Calculated properties

Crystal, Space group, Case, Theory, Remark, Result
HfZrO₄ (hafnium zirconate), Pc, "nearest-neighbor Hᵢ–F_O pair, O site, 1 Hf + 2 Zr neighbours at a mean 2.11 Å, net moment 1 μB at charge +1 and 0 μB at charge 0, metastable form at charge 0", HSE06, one charge is never the lowest (negative U), mass-weighted displacement ΔQ between the charge states (+1/0) 4.59 amu^½ Å; largest displacement of an atom between the charge states (+1/0) 0.47 Å
4H-carborundum, P6₃mc, "nearest-neighbor Mg_Si–C_Si pair, both on k sites of Si, spin moment 1 μB in charge state -1 and 0 μB in charge state -2", HISS, -, mass-weighted displacement ΔQ between the charge states (-1/-2) 0.84 amu^½ Å; largest displacement of an atom between the charge states (-1/-2) 0.08 Å
m-hafnium(IV) oxide, -, "nearest-neighbor v_O–N_O pair, on O bonded to 4 Hf at 2.20 Å on average and O bonded to 4 Hf at 2.20 Å on average, magnetization 0 μB per cell at charge -1 and 1 μB per cell at charge -2, not the lowest-energy form at charge -2", HISS, the pair isn't bound at some charges, mass-weighted displacement ΔQ between the charge states (-1/-2) 2.27 amu^½ Å; largest displacement of an atom between the charge states (-1/-2) 0.11 Å
β-trisilicon tetranitride, -, "nearest-neighbor Hf_Si–C_Si pair, net magnetization 1 μB (q = +1), 0 μB (q = 0), metastable geometry for q = 0", DD-r2SCAN, -, mass-weighted displacement ΔQ between the charge states (+1/0) 2.02 amu^½ Å; largest displacement of an atom between the charge states (+1/0) 0.21 Å
rutile TiO2, P42/mnm, "Au on Ti's site, net spin 1 μB at charge -2 and 0 μB at charge -3, in a metastable form at charge -2", HSE06, depends on the cell's size; a lower state was found, mass-weighted displacement ΔQ between the charge states (-2/-3) 2.06 amu^½ Å; largest displacement of an atom between the charge states (-2/-3) 0.20 Å
hexagonal La2O3, P-3m1, "C on O's site, net spin 0 μB at charge +6 and 1 μB at charge +5, in a metastable form at charge +5", r2SCAN, it has rearranged away from the named sites; one charge is never the lowest (negative U); an unsure charge correction, mass-weighted displacement ΔQ between the charge states (+6/+5) 6.26 amu^½ Å; largest displacement of an atom between the charge states (+6/+5) 0.67 Å
B4 zinc monoxide, -, "nearest-neighbor v_O–In_Zn pair, μ_tot(q = +2) = 1 μB, μ_tot(q = +1) = 0 μB", DD-r2SCAN, one charge is never the lowest (negative U); the pair isn't bound at some charges, mass-weighted displacement ΔQ between the charge states (+2/+1) 5.03 amu^½ Å; largest displacement of an atom between the charge states (+2/+1) 0.30 Å
InGaZnO4, P2/m, "Ga on Zn's site next to interstitial O, with its cations ordered, net spin 0 μB at charge +1 and 1 μB at charge 0, in a metastable form at charge +1", r2SCAN, one charge is never the lowest (negative U); the pair isn't bound at some charges, mass-weighted displacement ΔQ between the charge states (+1/0) 6.50 amu^½ Å; largest displacement of an atom between the charge states (+1/0) 1.00 Å